Simulation summary

- TiHf2NbO8 (titanium hafnium niobium oxide) (space group Pmmm, No. 47): LDA (remark: doubtful) density of states within about 0.4 eV of the Fermi energy 0.315 states/eV per atom
- Ni-Pt compound NiPt2 (space group Fm-3m, No. 225): r2SCAN magnetic moment per atom 0.70 μB/atom